Simulation summary

According to r2SCAN with semicore states, a Zn atom (bonded to 4 O at 1.90 to 2.21 Å) in amorphous Ga-Zn oxide (Ga:Zn = 1:1) (defect-free, quenched sample 5) (remark: such values missed their lab check; a learned potential made the glass) has a C_Q(⁶⁷Zn) of -23.6 MHz.

At the HSE06 on r2SCAN geometries level, a Zn atom (bonded to 4 O; 3.99 Å from the defect) at interstitial H (charge -1; as H on metal; nearest metals Ga at 1.6 Å, Ga at 2.5 Å, Ga at 2.9 Å, Ga at 3.0 Å and Ga at 3.2 Å) in Ga-Zn-O in the amorphous phase (Ga:Zn at. ratio 2:1) (remark: such values missed their lab check; a learned potential made the glass; usually not the lowest form at this charge) shows a C_Q(⁶⁷Zn) of 26.7 MHz.

At the r2SCAN with semicore states level, a Zn atom (bonded to 4 O at 1.92 to 2.06 Å) in a-InGaZnO (In:Ga:Zn = 2:1:2) (pristine, quenched model 5) (remark: such values missed their lab check; a learned potential made the glass) shows a C_Q(⁶⁷Zn) of -21.2 MHz.

At the r²SCAN level, a Zn atom (bonded to 4 O; 2.85 Å from the defect) at an O vacancy holding two H (charge 0; as two H on metals; the missing O was bonded to 4 Zn; nearest metals Zn at 2.0 Å, Zn at 2.1 Å, Zn at 2.4 Å, Zn at 2.8 Å and Zn at 2.9 Å) in amorphous Ga-Zn oxide (Ga:Zn = 1:5) (remark: such values missed their lab check; a learned potential made the glass; includes a lasting rearrangement of the glass) shows a C_Q(⁶⁷Zn) of -21.1 MHz and an asymmetry parameter η of the electric field gradient tensor of 0.42.

At the r2SCAN with semicore states level, a Zn atom (bonded to 4 O at 1.95 to 2.03 Å) (the higher in coupling of 2 such) in In-Zn-O in the amorphous phase (In:Zn at. ratio 1:2) (pristine, quenched model 3) (remark: such values missed their lab check; a learned potential made the glass) shows a C_Q(⁶⁷Zn) of 18.0 MHz.

According to r²SCAN, a Zn atom (bonded to 4 O; 2.28 Å from the defect) at interstitial H (charge +1; as a hydroxyl; nearest metals Zn at 2.2 Å, Zn at 2.3 Å, Zn at 2.4 Å, Zn at 2.5 Å and Zn at 2.6 Å) in In-Zn-O in the amorphous phase (In:Zn at. ratio 1:5) (remark: such values missed their lab check; a learned potential made the glass) has a C_Q(⁶⁷Zn) of -15.8 MHz and an asymmetry parameter η of the electric field gradient tensor of 0.78.

At the r²SCAN level, a Zn atom (bonded to 4 O; 3.42 Å from the defect) (the lower in coupling of 2 such) at an O vacancy with one H 2.5 Å away (charge -1; as H on metal; the missing O was bonded to 1 Ga and 2 Zn; the metals nearest to the vacant site are Zn at 1.3 Å, Ga at 1.7 Å, Ga at 2.8 Å, Zn at 2.9 Å and Zn at 3.4 Å) in a-InGaZnO (In:Ga:Zn = 1:3:6) (remark: such values missed their lab check; a learned potential made the glass; metals trap two of the electrons, and in HSE06 such forms are almost never as stable as charge +1) shows a C_Q(⁶⁷Zn) of 18.7 MHz and an asymmetry parameter η of the electric field gradient tensor of 0.72.

According to LAK on r2SCAN geometries, a Zn atom (bonded to 4 O; 2.51 Å from the defect) at interstitial H (charge +1; as a hydroxyl; nearest metals Ga at 2.5 Å, Zn at 2.5 Å, Zn at 2.6 Å, In at 2.8 Å and Ga at 3.0 Å) in a-InGaZnO (In:Ga:Zn = 1:2:1) (remark: such values missed their lab check; a learned potential made the glass) has a C_Q(⁶⁷Zn) of 21.7 MHz.

According to LAK on r2SCAN geometries, a Zn atom (bonded to 4 O; 2.99 Å from the defect) at an O vacancy holding two H (charge 0; as two H on metals; the missing O was bonded to 2 In and 2 Zn; nearest metals In at 2.1 Å, Zn at 2.3 Å, In at 2.4 Å, Zn at 2.6 Å and Zn at 3.7 Å) in a-InGaZnO (In:Ga:Zn = 5:1:3) (remark: such values missed their lab check; a learned potential made the glass) has a C_Q(⁶⁷Zn) of -23.9 MHz.

At the LAK on r2SCAN geometries level, a Zn atom (bonded to 4 O; 3.71 Å from the defect) at an O vacancy holding one H (charge -1; as H on metal; the missing O was bonded to 1 In and 2 Zn; nearest metals Zn at 1.8 Å, In at 2.4 Å, Zn at 2.4 Å, In at 3.4 Å and Zn at 3.7 Å) in In-Zn-O in the amorphous phase (In:Zn at. ratio 1:1) (remark: such values missed their lab check; a learned potential made the glass; it may ionize in a larger cell; metals trap two of the electrons, and in HSE06 such forms are almost never as stable as charge +1) shows a C_Q(⁶⁷Zn) of 16.8 MHz.

At the LAK on r2SCAN geometries level, a Zn atom (bonded to 5 O; to 4 O without the defect; 3.13 Å from the defect) at an O vacancy (charge 0; the missing O was bonded to 2 Ga and 1 Zn; nearest metals Ga at 1.3 Å, Ga at 1.5 Å, Zn at 3.1 Å, Ga at 3.9 Å and In at 3.9 Å) in amorphous InGaZnO4 of low density (5.24 g/cm³) (remark: such values missed their lab check; a learned potential made the glass) shows a C_Q(⁶⁷Zn) of -25.3 MHz.

According to r2SCAN with semicore states, a Zn atom (bonded to 5 O at 1.97 to 2.48 Å) in a-InGaZnO (In:Ga:Zn = 1:1:4) (pristine, quenched model 6) (remark: such values missed their lab check; a learned potential made the glass) has a C_Q(⁶⁷Zn) of -19.3 MHz.

At the HSE06 on r2SCAN geometries level, a Zn atom (bonded to 5 O; to 4 O without the defect; 2.50 Å from the defect) at interstitial H (charge -1; as a hydroxyl; nearest metals Ga at 2.2 Å, Zn at 2.5 Å, Ga at 2.5 Å, Ga at 2.7 Å and Ga at 3.1 Å) in Ga-Zn-O in the amorphous phase (Ga:Zn at. ratio 5:1) (remark: such values missed their lab check; a learned potential made the glass; metals trap two of the electrons; includes a lasting rearrangement of the glass) shows a C_Q(⁶⁷Zn) of 21.9 MHz.

At the r²SCAN level, a Zn atom (bonded to 3 O; 3.34 Å from the defect) at an O vacancy (charge +2; the missing O was bonded to 2 In, 1 Ga and 1 Zn; nearest metals Zn at 2.2 Å, In at 2.3 Å, In at 2.3 Å, Ga at 2.9 Å and Ga at 3.2 Å) in amorphous In-Ga-Zn oxide (In:Ga:Zn = 1:3:2) (remark: such values missed their lab check; a learned potential made the glass) shows a C_Q(⁶⁷Zn) of 46.0 MHz and an asymmetry parameter η of the electric field gradient tensor of 0.84.

According to LAK on r2SCAN geometries, a Zn atom (with a share of the trapped electrons; neighbours O at 1.94, 2.08 and 2.15 Å; nearest metal Zn at 2.46 Å; 4.96 Å from the defect) at interstitial H (charge -1; as a hydroxyl; nearest metals Zn at 2.4 Å, Zn at 2.4 Å, Zn at 2.7 Å, Zn at 2.9 Å and Ga at 3.3 Å) in Ga-Zn-O in the amorphous phase (Ga:Zn at. ratio 1:2) (remark: such values missed their lab check; a learned potential made the glass; metals trap two of the electrons, and in HSE06 such forms are almost never as stable as charge +1; includes a lasting rearrangement of the glass) has a C_Q(⁶⁷Zn) of -24.2 MHz and an asymmetry parameter η of the electric field gradient tensor of 0.73.

At the LAK on r2SCAN geometries level, a Zn atom (bonded to 4 O; 3.14 Å from the defect) at an O vacancy holding two H (charge 0; as two H on metals; the missing O was bonded to 3 In and 1 Zn; nearest metals In at 2.0 Å, Zn at 2.3 Å, In at 2.5 Å, In at 2.5 Å and Zn at 2.6 Å) in a-InGaZnO (In:Ga:Zn = 2:1:3) (remark: such values missed their lab check; a learned potential made the glass) shows a C_Q(⁶⁷Zn) of 41.9 MHz.

At the r²SCAN level, a Zn atom (neighbours O at 1.85, 1.93, 2.03 and 2.15 Å; nearest metal Ga at 2.71 Å; 2.89 Å from the defect) at interstitial H (charge +1; as a hydroxyl; nearest metals In at 2.7 Å, Zn at 2.9 Å, In at 3.0 Å, Zn at 3.0 Å and In at 3.0 Å) in a-InGaZnO (In:Ga:Zn = 2:2:1) (remark: such values missed their lab check; a learned potential made the glass; includes a lasting rearrangement of the glass) shows a C_Q(⁶⁷Zn) of -33.2 MHz and an asymmetry parameter η of the electric field gradient tensor of 0.58.

According to HSE06 on r2SCAN geometries, a Zn atom (bonded to 5 O; to 4 O without the defect; 2.64 Å from the defect) at interstitial H (charge -1; as a hydroxyl; nearest metals Zn at 2.2 Å, Zn at 2.4 Å, Zn at 2.5 Å, Zn at 2.5 Å and Zn at 2.6 Å) in In-Zn-O in the amorphous phase (In:Zn at. ratio 1:3) (remark: such values missed their lab check; a learned potential made the glass; it may ionize in a larger cell; metals trap two of the electrons, and in HSE06 such forms are almost never as stable as charge +1) has a C_Q(⁶⁷Zn) of -25.2 MHz.

According to LAK on r2SCAN geometries, a Zn atom (bonded to 4 O at 1.93 to 2.05 Å) in amorphous In-Zn oxide (In:Zn = 2:1) (defect-free, quenched sample 4) (remark: such values missed their lab check; a learned potential made the glass) has a C_Q(⁶⁷Zn) of 21.4 MHz.

At the r2SCAN with semicore states level, a Zn atom (bonded to 6 O at 2.07 to 2.21 Å) in amorphous In-Ga-Zn oxide (In:Ga:Zn = 2:1:1) (defect-free, quenched sample 8) (remark: such values missed their lab check; a learned potential made the glass) shows a C_Q(⁶⁷Zn) of 7.4 MHz.

According to HSE06 on r2SCAN geometries, a Zn atom (bonded to 5 O; 3.37 Å from the defect) at an O vacancy holding two H (charge +2; as one H on metal and a hydroxyl; the missing O was bonded to 4 In; nearest metals In at 2.1 Å, In at 2.3 Å, In at 2.5 Å, In at 2.6 Å and Ga at 3.3 Å) in a-InGaZnO (In:Ga:Zn = 4:1:1) (remark: such values missed their lab check; a learned potential made the glass) has a C_Q(⁶⁷Zn) of -13.9 MHz.

At the HSE06 on r2SCAN geometries level, a Zn atom (bonded to 4 O; 2.82 Å from the defect) at interstitial H (charge -1; as H on metal; nearest metals Ga at 1.7 Å, Zn at 2.2 Å, In at 2.2 Å, Zn at 2.8 Å and In at 3.1 Å) in amorphous In-Ga-Zn oxide (In:Ga:Zn = 1:1:2) (remark: such values missed their lab check; a learned potential made the glass; usually not the lowest form at this charge) shows a C_Q(⁶⁷Zn) of 13.4 MHz.

At the r²SCAN level, a Zn atom (bonded to 4 O and 1 H; to 4 O without the defect; 2.16 Å from the defect) at interstitial H (charge -1; as H on metal; nearest metals Zn at 1.6 Å, Zn at 1.9 Å, In at 2.0 Å, Zn at 2.2 Å and In at 3.4 Å) in a-InGaZnO (In:Ga:Zn = 5:1:6) (remark: such values missed their lab check; a learned potential made the glass; usually not the lowest form at this charge) shows a C_Q(⁶⁷Zn) of -9.0 MHz and an asymmetry parameter η of the electric field gradient tensor of 0.71.

At the HSE06 on r2SCAN geometries level, a Zn atom (bonded to 5 O; 3.77 Å from the defect) at an O vacancy (charge 0; the missing O was bonded to 3 In; nearest metals In at 1.8 Å, In at 1.9 Å, In at 2.2 Å, Zn at 3.4 Å and Zn at 3.5 Å) in In-Zn-O in the amorphous phase (In:Zn at. ratio 5:1) (remark: such values missed their lab check; a learned potential made the glass; it may ionize in a larger cell; includes a lasting rearrangement of the glass) shows a C_Q(⁶⁷Zn) of -21.6 MHz.